Computed values

Formula, Functional, Remark, "log10 kb (s⁻¹ per site, unit coverages) at 300 °C"
the reaction SiH3OH* → SiH2OH* + H* on Ru(10-11), harmonic transition-state theory on RPBE//rev-vdW-DF2, "it probably has a faster way to split; no saddle, as the path falls straight to the products; a reactant or product has no intact minimum; further bonds break past the saddle", 4.7